DFT results

formula & space group & case & theory & remark & result \\
\hline
CoIn6 & P4/mmm & +1% uniaxial strain along [100] & PBEsol & - & N(E) within ~0.2 eV of EF 0.621 states/eV per atom; ΔE vs. the undeformed cell 0.652 meV atom⁻¹; uniaxial stress (tension positive) 0.747 GPa \\
D0a Ni3Mo & - & - & MS0 & - & N(E) within ~0.2 eV of EF 0.719 states/eV per atom \\
rock-salt CdO & - & -0.8% biaxial strain in the (001) plane & r2SCAN & - & N(E) within ~0.2 eV of EF 0.040 states/eV per atom; ΔE vs. the undeformed cell 1.275 meV atom⁻¹; average in-plane stress (tensile positive) -1.925 GPa \\
TaBiPb2O6 & P4/mmm, tetragonal & at 8 GPa & WC & - & N(E) within ~0.2 eV of EF 0.218 states/eV per atom \\
Ga4NiMn & P4/mmm, tetragonal & - & r2SCAN & - & N(E) within ~0.2 eV of EF 0.442 states/eV per atom; spin polarization around the Fermi energy -7.75 %; largest local spin magnetic moment μ_spin 3.425 μ_B \\
Ag3Hf5 & P4/mmm, tetragonal & on the lattice of Hf5Pd3 & r2SCAN & - & N(E) within ~0.2 eV of EF 0.717 states/eV per atom \\
Sn2PdCo & P-3m1, trigonal & - & WC & - & N(E) within ~0.2 eV of EF 0.579 states/eV per atom; Fermi-surface average of vF 6.153 10⁵ m/s \\
Al4CoFe3 & P4/mmm, tetragonal & at 2 GPa & PBEsol & - & N(E) within ~0.2 eV of EF 0.883 states/eV per atom; spin polarization around the Fermi energy -64.94 %; largest local spin magnetic moment μ_spin 0.709 μ_B; magnetocrystalline anisotropy energy (MAE, easy axis positive) -0.009 meV atom⁻¹; volumetric magnetocrystalline anisotropy Kmc (positive for easy axis, negative for easy plane) -0.122 MJ/m³; mL (most magnetic element) 0.037 μ_B \\
TaHfSe3Te & P3m1, trigonal & - & rVV10 & - & N(E) within ~0.2 eV of EF 0.475 states/eV per atom; Hill shear modulus 23.88 GPa; polycrystalline Young's modulus (Hill) 59.03 GPa; C11 107.3 GPa; C12 24.66 GPa; C13 13.09 GPa \\
Hf3VC3N & Cm & on the lattice of Ti3VC3N & r2SCAN+D3(BJ) & - & N(E) within ~0.2 eV of EF 0.197 states/eV per atom \\
Ta5Pd2 & I4/mmm & - & SCAN & - & N(E) within ~0.2 eV of EF 0.803 states/eV per atom \\
Al3In2N4P & I-4m2, tetragonal & - & TM & - & N(E) within ~0.2 eV of EF 0.061 states/eV per atom \\
Pd3CaGe & Imma, orthorhombic & on the lattice of BaPd3Ge & PBEsol & - & N(E) within ~0.2 eV of EF 0.421 states/eV per atom; Hill shear modulus 24.47 GPa; polycrystalline Young's modulus (Hill) 62.60 GPa; Poisson's ratio νH in the Hill approximation 0.279; longitudinal wave speed cL in a polycrystal 3.434 km/s; transverse sound velocity vt of the polycrystalline aggregate 1.900 km/s \\
Al5Zn2Ti & C2/m, monoclinic & +2% biaxial strain in the (010) plane, other dimensions held & HSE06 & - & N(E) within ~0.2 eV of EF 0.250 states/eV per atom; ΔE vs. the undeformed cell 8.123 meV atom⁻¹; average in-plane stress (tensile positive) 3.837 GPa \\
9R Cu & - & - & HSE06 & - & N(E) within ~0.2 eV of EF 0.233 states/eV per atom; Fermi-surface average of vF 13.35 10⁵ m/s \\
Ru2SrSiP & I4mm, tetragonal & - & LDA & - & N(E) within ~0.2 eV of EF 0.455 states/eV per atom \\
NbHfGe2 & P-6m2, hexagonal & at 5 GPa & LDA & - & N(E) within ~0.2 eV of EF 0.512 states/eV per atom; Fermi-surface average of vF 5.213 10⁵ m/s \\
Ni2Co4TaTi & Pmm2, orthorhombic & on the lattice of TiTaCo4Pt2 & r2SCAN & doubtful & N(E) within ~0.2 eV of EF 0.426 states/eV per atom; spin polarization around the Fermi energy -86.00 %; largest local spin magnetic moment μ_spin 1.455 μ_B; mL (most magnetic element) 0.053 μ_B \\
HfZr3N4 & C2/m & +1.5% uniaxial strain along [100], other dimensions held & r2SCAN & - & N(E) within ~0.2 eV of EF 0.311 states/eV per atom; ΔE vs. the undeformed cell 3.526 meV atom⁻¹; uniaxial stress (tension positive) 6.494 GPa \\
ReNbS4 & R3m, rhombohedral & - & optB88-vdW & - & N(E) within ~0.2 eV of EF 0.671 states/eV per atom \\
AlPtV & P63/mmc, hexagonal & on the lattice of MnPtAl & PBEsol & - & N(E) within ~0.2 eV of EF 1.113 states/eV per atom; spin polarization around the Fermi energy 10.24 %; Hill shear modulus 52.86 GPa; polycrystalline Young's modulus (Hill) 145.8 GPa; C11 351.0 GPa; C12 183.9 GPa \\
BaAs & P63/mmc & - & optPBE-vdW & - & N(E) within ~0.2 eV of EF 0.821 states/eV per atom; Fermi-surface average of vF 2.841 10⁵ m/s \\
SmNaCs2Cl6 & Fm-3m, cubic & at 2 GPa & r2SCAN & - & N(E) within ~0.2 eV of EF 0.826 states/eV per atom; spin polarization around the Fermi energy 100 %; largest local spin magnetic moment μ_spin 4.970 μ_B \\
Ga2InAu2 & P63/mmc, hexagonal & - & PBEsol & - & N(E) within ~0.2 eV of EF 0.327 states/eV per atom \\